{"formula": "bare a-InGaZnO4", "case": "surface Zn atom (bonded to 3 O, and to N of the adsorbate; 1.4 Å below the adsorbate-free surface's top heavy atom) beside intact adsorbed Ta(NMe2)5, coverage 0.86 per nm²", "xc": "r²SCAN on r²SCAN+rVV10 geometries", "remark": "one small patch, and a learned potential made the glass; partly dissociated, with a bond stretched by over 18%; at best metastable, as a reacted form is lower; a bond of the surface opens", "Bader charge of Zn (ground state) [e]": 1.25, "Bader charge of Zn (with the core hole, counting its charge) [e]": 1.82}
{"formula": "single interstitial Zn atom in a-Ti42C17N41", "case": "relaxed from the largest voids, mean over sites", "xc": "r2SCAN", "remark": "a learned potential made the glass", "Bader charge of Zn (at the easiest hop's saddle) [e]": 0.83, "Bader volume of Zn (at the easiest hop's saddle) [Å³]": 12.6, "magnetic moment of Zn (at the easiest hop's saddle) [μB]": 0.0, "distance from Zn to its nearest atom (at the easiest hop's saddle) [Å]": 1.93}
{"formula": "single Zn atom on free-standing graphene with a six-atom vacancy (one ring removed) whose 6 edge atoms are substituted by O", "case": "where it lands", "xc": "r²SCAN+rVV10", "Bader charge of Zn [e]": 0.04, "Hirshfeld moment of Zn [μB]": 0.00, "net spin moment [μB]": 0, "shortest Zn-O distance [Å]": 3.51}
{"formula": "an extra Zn atom in amorphous Al2O3", "case": "charge +1, mean over cells' lowest sites", "xc": "r2SCAN", "remark": "a learned potential made the glass", "Bader charge of Zn [e]": 0.76, "net spin moment [μB]": 1}
{"formula": "lone Zn atom on a substrate-free pristine GaS single layer", "case": "where it lands", "xc": "r²SCAN+rVV10", "Bader charge of Zn [e]": 0.03, "Hirshfeld moment of Zn [μB]": 0.00, "net spin moment [μB]": 0, "shortest Zn-S distance [Å]": 3.71}
{"formula": "MoSi2", "sg": "I4/mmm", "case": "Zn on Mo's site", "xc": "r2SCAN", "Bader charge of Zn [e]": 0.32, "magnetic moment of Zn [μB]": 0.0, "relaxation volume [Å³]": 3.1, "shortest Zn-Si distance [Å]": 2.66, "shortest Zn-Mo distance [Å]": 3.19}
{"formula": "interstitial Zn atom in porous organosilicate glass (SiCOH) with two methyls per three Si atoms", "case": "charge +1, mean over cells' lowest sites", "xc": "r2SCAN", "remark": "the glass is a bond-switching model", "Bader charge of Zn [e]": 0.79, "net spin moment [μB]": 1}
{"formula": "fluorinated wurtzite ZnO(10-10), with 11.9 F per nm²", "case": "surface Zn atom (bonded to 2 O and 2 F, and to Cl of the adsorbate; 2.7 Å below the adsorbate-free surface's top heavy atom) beside reacted MoO2Cl2 (split into ClMoO2 (on F, O and Zn) and Cl (on Zn)), coverage 0.75 per nm²", "xc": "r²SCAN on r²SCAN+rVV10 geometries", "remark": "the surface is metastable, as it has a lower form; other products may be lower", "Bader charge of Zn (ground state) [e]": 1.36, "Bader charge of Zn (with the core hole, counting its charge) [e]": 1.95}
{"formula": "aluminum (Al)", "sg": "Fm-3m, #225", "case": "Zn substituting for Al at an intrinsic stacking fault (ISF) on (111)", "xc": "r²SCAN (VASP)", "Bader charge of Zn (on the site nearest the fault plane) [e]": -0.5, "shortest Zn-Al distance (on the site nearest the fault plane) [Å]": 2.805, "displacement of Zn off its site (on the site nearest the fault plane) [Å]": 0.02, "Bader charge of Zn (far from the fault) [e]": -0.5, "shortest Zn-Al distance (far from the fault) [Å]": 2.814, "displacement of Zn off its site (far from the fault) [Å]": 0.00}
{"formula": "Ir", "sg": "Fm-3m", "case": "Zn on Ir's site at the top of the slip by 1/6[11-2] on (111)", "xc": "r2SCAN", "Bader charge of Zn (on the site nearest the fault plane) [e]": 0.68, "distance from Zn to its nearest atom (on the site nearest the fault plane) [Å]": 2.675, "Bader charge of Zn (far from the fault) [e]": 0.70, "distance from Zn to its nearest atom (far from the fault) [Å]": 2.716, "relaxation volume (far from the fault) [Å³]": -0.6}
{"formula": "ruthenium (Ru)", "sg": "P63/mmc, #194", "case": "Zn solute atom at an Ru lattice site, coherent TB on (10-11),", "xc": "r2SCAN", "Bader charge of Zn (on the tighter site in the fault plane) [e]": 0.27, "distance from Zn to its nearest atom (on the tighter site in the fault plane) [Å]": 2.556, "Bader charge of Zn (far from the fault) [e]": 0.32, "distance from Zn to its nearest atom (far from the fault) [Å]": 2.669, "relaxation volume (far from the fault) [Å³]": 0.3}
{"formula": "clean α-Al2O3(0001) slab", "case": "Zn atom (in C2H5Zn; bonded to C, and to 3 O of the surface) of reacted ZnEt2 (split into C2H5Zn (on O) and C2H5 (on Al)), coverage 0.73 per nm²", "xc": "r²SCAN on r²SCAN+rVV10 geometries", "remark": "other products may be lower", "Bader charge of Zn (ground state) [e]": 1.07, "Bader charge of Zn (with the core hole, counting its charge) [e]": 1.64, "adsorbate's gain of Bader electrons with the core hole (which overstates the charge transfer)": 0.20}